According to optB88-vdW//rev-vdW-DF2, CH3CH2OH* → CH3CHOH* + H*, Rh(111), 2.5 Me-amd nm⁻² precoverage (1.57 nm² cell, Me-amd: N,N'-dimethylacetamidinate) (remark: the same calculation in rev-vdW-DF2 missed its lab check on clean surfaces' barriers; it binds differently on the clean surface; the clean surface's cell may differ in width) has a transition-state energy relative to that on the clean surface, both referenced to the gas phase of -0.02 eV. According to RPBE//r2SCAN+rVV10, the etch step SF6(g) → 4 F (each on 1 Si) + SF2 (on 1 C) (SF6 breaking its S-F bond) on unpassivated 4H-SiC(11-20) (A = 1.07 nm² per surface cell) (remark: not checked against measurements; a spin crossing wasn't calculated; its electronic state is in doubt) has a backward reaction barrier of 9.09 eV. At the HSE06 on r2SCAN geometries level, a Zn atom (bonded to 4 O; 2.76 Å from the defect) at interstitial H (charge -1; as H on metal; nearest metals In at 1.8 Å, In at 2.2 Å, Zn at 2.8 Å, In at 3.2 Å and Ga at 3.4 Å) in amorphous In-Ga-Zn oxide (In:Ga:Zn = 3:2:1) (remark: such values missed their lab check; a learned potential made the glass; usually not the lowest form at this charge) shows a ⁶⁷Zn NQCC (C_Q) of -24.9 MHz. At the HSE06 hybrid DFT level, Be on Al's site next to Sc on Al's site in wurtzite AlN [P63mc] (charge 0, spin 1/2, about C1 symmetry, nucleus: Be with 3 N at 1.68 to 1.74 Å, part of the defect, 2.6 Å from the atom with the most spin) shows an A_iso(⁹Be) of 1.03 MHz, an axial component b of the beryllium-9 hyperfine tensor (A∥ = A_iso + 2b) of -0.56 MHz, an e²qQ/h (⁹Be) of 2.03 MHz, a quadrupolar asymmetry parameter ηQ of 0.01, a Voronoi spin population of the atom of 0.006 electrons and a PAW-sphere s spin population of the atom of -0.001 electrons.